Computed values

PBEsol on HSE06 geometries gives a zinc-on-aluminum substitution next to a missing aluminum atom in α-Al$_2$O$_3$ (R$\bar{3}$c) (charge -1, spin 3/2, about C1 symmetry, nucleus: O with 3 Al at 1.87 to 1.93 Å, 3.26 Å from the atom with the most spin) (remark: the ground state is unsure) an isotropic ¹⁷O HFCC of -8.92 MHz, a ¹⁷O dipolar hyperfine coupling T (A∥ = a$_{iso}$ + 2T) of -29.5 MHz, a C$_Q$(¹⁷O) of -8.33 MHz and a spin density integrated over the atom's Voronoi cell of 0.573 electrons.
RPBE predicts that Sn at the Ir(111)/α-quartz SiO$_2$(0001) coincidence interface with O-terminated SiO$_2$ (1 solute per 0.83 nm², 13:4 surface unit cell match, twist angle 13.9°, SiO$_2$ strain -0.4% and -0.4%) (remark: not checked against measurements; an idealized interface, with no sites tried inside the SiO2; the partner has distorted) has a minimum segregation energy over all sites, relative to a substitutional site in bulk Ir (negative if bound) of -2.03 eV.
r2SCAN gives a Zn atom (bonded to 4 O; 3.07 Å from the defect) at an O vacancy holding one H (charge -1; as H on metal; the missing O was bonded to 3 In; nearest metals In at 1.7 Å, In at 1.7 Å, In at 2.2 Å, Zn at 3.1 Å and Zn at 3.3 Å) in amorphous InGaZnO4 of low density (4.75 g/cm³) (remark: not checked against measurements; a learned potential made the glass; it may ionize in a larger cell; metals trap two of the electrons, and in HSE06 such forms are almost never as stable as charge +1; without the cell's charged background, about 0.2 eV higher per unit of positive charge; with the core hole its sign may differ) a ΔE$_B$(Zn 1s, initial state) with respect to the pristine-film Zn average of -0.35 eV and an initial-state Zn 1s core-level shift (CLS) from the same atom's binding energy in the pristine structure of -0.25 eV.
PBEsol + Landauer transport gives F at the symmetric (11$\bar{2}$3)[1$\bar{1}$00] tilt GB in Ru (hcp) (on Ru sites, solute coverage 1.21 atoms/nm²) (remark: the same calculation in r2SCAN missed its lab check on pure metals' clean boundaries; may not be converged) a ΔRA relative to the clean boundary of 0.049 fΩ m², a RA of 0.697 fΩ m², an average electron reflection coefficient of 54.7 % and a specific Landauer conductance (per unit area) of 0.7842 ×10¹⁵ S/m².
HSE06-D3(BJ)//r2SCAN+rVV10 with a ωB97M-V cluster correction predicts that the etch step (*Si)(*SiH)2Si• + BCl3(g) → (*Si)(*SiH)2SiCl + BCl2(g) (the dangling bond taking Cl from BCl3) on Si(110) with a single hydrogen atom chemisorbed on each first-layer silicon atom (cell area 1.25 nm²) (remark: not checked against measurements) has a ΔE$_{ads}$ prior to reaction (< 0 when bound) of -0.34 eV, an energy of the separated products relative to the separated reactants of 0.89 eV, an E(adsorbed products) − E(separated reactants) of 0.61 eV and an E$_{des}$ of the gaseous product of 0.28 eV.
LAK on r2SCAN geometries gives an O atom (of a hydroxyl; neighbours In at 2.14 Å (which has 6 O), In at 2.40 Å (5 O); H at 0.988 Å; 0.99 Å from the defect) at an O vacancy holding two H (charge +2; as one H on metal and a hydroxyl; the missing O was bonded to 2 In and 1 Ga; nearest metals Ga at 1.8 Å, In at 2.3 Å, In at 2.4 Å, Zn at 3.4 Å and Zn at 3.7 Å) in a-InGaZnO (In:Ga:Zn = 5:1:6) (remark: such values missed their lab check; a learned potential made the glass; the sign means little, as η is near 1) a nuclear quadrupole coupling constant C_Q of ¹⁷O of 4.99 MHz and an EFG tensor asymmetry of 0.96.
PBEsol gives the band of the Hf-O stretch of O bonded to two Hf and Ru (mixed with the skeletal bend at Hf bonded to six O; one mode per cell) at the reacting site after the step O-H* + Ru(EtCp)(dmpd) → O-Ru(EtCp)* + Hdmpd (dmpd = 2,4-dimethylpentadienyl) on hydroxylated monoclinic HfO2(-111), with 2.3 terminal OH and 2.3 bridging OH per nm² (1.3 nm² cell) (remark: not checked against measurements; the product may have lower forms; less sure, as it couples to atoms that were held) an I$_{IR}$ per cell (E ⊥ surface) of 51 km/mol.
r2SCAN+rVV10 predicts that the reaction In-O + H2 → In-H + H-O of one molecule with one In-O bond in non-crystalline In$_2$O$_3$ (at one 2.05 Å bond picked for a low product, with the attacked In bonded to 5 O, and the leaving O to 3 In at angles of 100° and 141° to the bond, with the molecule beside it, before it reacts) (remark: a learned potential made the glass) has a net Bader charge of the indium atom under attack of 1.90 e, a Bader charge of the leaving oxygen of -1.26 e, a Bader charge of the molecule's attacking hydrogen of -0.09 e and a Bader charge of the transferred hydrogen of 0.06 e.